Calculations on a surface Si atom (bonded to H and 3 O; 1.4 Å below the adsorbate-free surface's top heavy atom) beside reacted SiH3(NiPr2) (split into C6H16NSi (on O) and H (on Si)) on dried amorphous SiO2 surface with strained, exposed Si and a free OH density of 1.4 nm⁻² (0.69 nm⁻² coverage) with r²SCAN on r²SCAN+rVV10 geometries (remark: one small patch, and a learned potential made the glass; the surface is metastable, as it has a lower form; other products may be lower) yield a net Bader charge of the silicon atom in the ground state of 3.10 e and a QTAIM charge of Si in the presence of the core hole, including the hole's charge of 3.10 e.
With r²SCAN on r²SCAN+rVV10 geometries, we obtain for a Si atom (in C6H14NSi; bonded to N, and to 3 Rh of the surface) of reacted SiH3(NiPr2) (split into C6H14NSi (on Rh) and 3 × H (on Rh)) on bare Rh(111) (coverage 1.01 per nm²) (remark: other products may be lower) a net Bader charge of the silicon atom in the ground state of 1.86 e, a QTAIM charge of Si in the presence of the core hole, including the hole's charge of 0.92 e and an adsorbate's uptake of Bader electrons in response to core ionisation (overstates the charge transfer) of 1.76.
With r²SCAN on r²SCAN+rVV10 geometries, we obtain for a surface Si atom (bonded to H and 2 Si, and to O of the adsorbate; 0.1 Å above the adsorbate-free surface's top heavy atom) beside reacted EtCOOH (inserted into a surface Si-Si bond) on Si(100)-(2×1), with one H on each dimer atom (coverage 0.85 per nm²) (remark: other products may be lower) a net Bader charge of the silicon atom in the ground state of 1.46 e and a QTAIM charge of Si in the presence of the core hole, including the hole's charge of 0.47 e.
With r²SCAN on r²SCAN+rVV10 geometries, we obtain for a surface Si atom (bonded to 3 Co and 2 Si, and to N of the adsorbate; level with the adsorbate-free surface's top heavy atom; one of 2 alike) beside intact adsorbed NO on clean Si-Co-Si trilayer-terminated CoSi2(111) (0.91 nm⁻² coverage) a net Bader charge of the silicon atom in the ground state of 0.86 e and a QTAIM charge of Si in the presence of the core hole, including the hole's charge of 0.15 e.
Calculations on a complex of oxygen at the nitrogen position and a silicon-site vacancy in beta-Si3N4 (charge -3, on the N site with 3 Si at 1.73 Å, atom: Si with 1 O at 1.63 Å and 3 N at 1.72 to 1.75 Å, 1.6 Å from the defect) with r2SCAN yield a net Bader charge on Si in the ground state of 3.12 e and a change in Si Bader charge relative to the perfect crystal of 0.04 e.
With r²SCAN on r²SCAN+rVV10 geometries, we obtain for a surface Si atom (bonded to 4 Ni and Si, and to C of the adsorbate; 0.1 Å above the adsorbate-free surface's top heavy atom; one of 2 alike) beside intact adsorbed pyridine on NiSi(010) (clean surface, Pnma indexing, b = shortest axis) (0.89 nm⁻² coverage) (remark: the thin slab distorts; the surface is metastable, as it has a lower form) a net Bader charge of the silicon atom in the ground state of 0.72 e, a QTAIM charge of Si in the presence of the core hole, including the hole's charge of -0.20 e and a difference between the highest and lowest initial-state Si 2p3/2 shifts of like atoms of 0.30 eV.
With r²SCAN on r²SCAN+rVV10 geometries, we obtain for a surface Si atom (bonded to 4 N; 2.6 Å below the surface's top heavy atom) of amorphous Si2N2O with 1.7 NH2, 3.4 OH and 3.4 NH per nm² (remark: one small patch, and a learned potential made the glass; the surface is metastable, as it has a lower form) a net Bader charge of the silicon atom in the ground state of 3.07 e and a QTAIM charge of Si in the presence of the core hole, including the hole's charge of 3.02 e.
With r²SCAN on r²SCAN+rVV10 geometries, we obtain for a surface Si atom (bonded to 3 C, and to O and Ru of the adsorbate; 0.1 Å above the adsorbate-free surface's top heavy atom; one of 2 alike) beside reacted RuO4 (split into ORu (on C and Si) and 3 × OH (with H from the slab, on Si)) on H/4H-SiC(0001) (1 ML, atop Si) (1.02 nm⁻² coverage) (remark: other products may be lower) a net Bader charge of the silicon atom in the ground state of 2.75 e, a QTAIM charge of Si in the presence of the core hole, including the hole's charge of 1.79 e and a difference between the highest and lowest initial-state Si 2p3/2 shifts of like atoms of 0.09 eV.
With r²SCAN on r²SCAN+rVV10 geometries, we obtain for a Si atom (bonded to 3 H, and to 2 Cu of the surface; one of 2 alike) of intact adsorbed Si3H8 on Cu(111) (clean surface) (1.14 nm⁻² coverage) (remark: partly dissociated, with a bond stretched by over 18%) a net Bader charge of the silicon atom in the ground state of 1.79 e, a QTAIM charge of Si in the presence of the core hole, including the hole's charge of 0.79 e and an adsorbate's uptake of Bader electrons in response to core ionisation (overstates the charge transfer) of 1.08.
With r²SCAN on r²SCAN+rVV10 geometries, we obtain for a Si atom (in C3H9Si; bonded to 3 C, and to O of the surface) of the adsorbed product of the step SiMe3(NMe2) → SiMe3* + NMe2* on half-monolayer (2×1) phase of O in triply coordinated sites on Mo(110) (0.89 nm⁻² coverage) (remark: the product may have lower forms) a net Bader charge of the silicon atom in the ground state of 2.88 e, a QTAIM charge of Si in the presence of the core hole, including the hole's charge of 2.20 e and an adsorbate's uptake of Bader electrons in response to core ionisation (overstates the charge transfer) of 0.47.
Calculations on a surface Si atom (bonded to Si and Ge, and to 2 F of the adsorbate; level with the adsorbate-free surface's top heavy atom) beside reacted SF6 (split into F4S (with no bond to the surface) and 2 × F (on Si)) on H/Si0.5Ge0.5(100)-(2×1) with two H per dimer, one on each atom (0.82 nm⁻² coverage) with r²SCAN on r²SCAN+rVV10 geometries (remark: one random arrangement of the alloy; other products may be lower) yield a net Bader charge of the silicon atom in the ground state of 1.58 e and a QTAIM charge of Si in the presence of the core hole, including the hole's charge of 1.12 e.
Calculations on a Si atom (in C3H7Cl2Si; bonded to C and 2 Cl, and to O of the surface) of the adsorbed product of the step O-H* + Si(nPr)Cl3 → O-Si(nPr)Cl2* + HCl on hydroxyl-terminated α-Al2O3(0001) at a bridging OH coverage of 15.3 nm⁻² (0.73 nm⁻² coverage) with r²SCAN on r²SCAN+rVV10 geometries (remark: the product may have lower forms) yield a net Bader charge of the silicon atom in the ground state of 2.92 e, a QTAIM charge of Si in the presence of the core hole, including the hole's charge of 2.33 e and an adsorbate's uptake of Bader electrons in response to core ionisation (overstates the charge transfer) of 0.29.
Calculations on a Si atom (in C3H10NSi; bonded to N and 3 C) of reacted SiMe3(NHSiMe3) (split into C3H9Si (on O) and C3H10NSi (on Zr)) on bare monoclinic ZrO2(-111) (coverage 0.75 per nm²) with r²SCAN on r²SCAN+rVV10 geometries (remark: other products may be lower) yield a net Bader charge of the silicon atom in the ground state of 2.85 e, a QTAIM charge of Si in the presence of the core hole, including the hole's charge of 2.10 e and an adsorbate's uptake of Bader electrons in response to core ionisation (overstates the charge transfer) of 0.18.
Calculations on a Si atom (in SiH3; bonded to 3 H, and to O of the surface; one of 2 alike) of reacted Si2H6 (split into H3OSi (with O from the slab, with no bond to the surface) and SiH3 (on O)) on clean surface of InGaZnO4 in the amorphous phase (0.86 nm⁻² coverage) with r²SCAN on r²SCAN+rVV10 geometries (remark: one small patch, and a learned potential made the glass; other products may be lower) yield a net Bader charge of the silicon atom in the ground state of 2.79 e, a QTAIM charge of Si in the presence of the core hole, including the hole's charge of 2.23 e, an adsorbate's uptake of Bader electrons in response to core ionisation (overstates the charge transfer) of 0.23 and a difference between the highest and lowest initial-state Si 2p3/2 shifts of like atoms of 0.33 eV.
With r²SCAN on r²SCAN+rVV10 geometries, we obtain for a Si atom (bonded to F and 3 C) of intact adsorbed SiMe3F on Ru(0001) (clean surface) (0.99 nm⁻² coverage) (remark: at best metastable, as a reacted form is lower) a net Bader charge of the silicon atom in the ground state of 2.90 e.
Calculations on a Si atom (in C6H15NSi; bonded to H and N, and to 2 Ru and Al of the surface) of reacted SiH3(NiPr2) (split into C6H15NSi (on Al and Ru) and 2 × H (on Ru)) on bare RuAl(110) (coverage 1.00 per nm²) with r²SCAN on r²SCAN+rVV10 geometries (remark: other products may be lower) yield a net Bader charge of the silicon atom in the ground state of 1.80 e, a QTAIM charge of Si in the presence of the core hole, including the hole's charge of 0.81 e and an adsorbate's uptake of Bader electrons in response to core ionisation (overstates the charge transfer) of 1.53.
Calculations on a Si atom (bonded to O and 3 C) of intact adsorbed SiMe3(OMe) on clean (110)-oriented NiAl surface (1.08 nm⁻² coverage) with r²SCAN on r²SCAN+rVV10 geometries (remark: the hole is probably overscreened in this small cell) yield a QTAIM charge of Si in the presence of the core hole, including the hole's charge of 2.15 e and an adsorbate's uptake of Bader electrons in response to core ionisation (overstates the charge transfer) of 0.36.
With r²SCAN on r²SCAN+rVV10 geometries, we obtain for a surface Si atom (bonded to 2 Si and 4 Ti, and to Zr of the adsorbate; 0.1 Å below the adsorbate-free surface's top heavy atom; one of 2 alike) beside intact adsorbed ZrCl4 on bare C54-TiSi2(001) (coverage 0.64 per nm²) (remark: the thin slab distorts; the surface is metastable, as it has a lower form; partly dissociated, with a bond stretched by over 18%) a net Bader charge of the silicon atom in the ground state of -0.61 e and a QTAIM charge of Si in the presence of the core hole, including the hole's charge of -1.17 e.
Calculations on a Si atom (in C3H9Si; bonded to 3 C, and to O of the surface) of reacted SiMe3Cl (split into C3H9Si (on O) and Cl (on Ti)) on bare anatase-phase TiO2 (101) substrate (0.86 nm⁻² coverage) with r²SCAN on r²SCAN+rVV10 geometries (remark: other products may be lower) yield a net Bader charge of the silicon atom in the ground state of 2.89 e, a QTAIM charge of Si in the presence of the core hole, including the hole's charge of 2.18 e and an adsorbate's uptake of Bader electrons in response to core ionisation (overstates the charge transfer) of 0.24.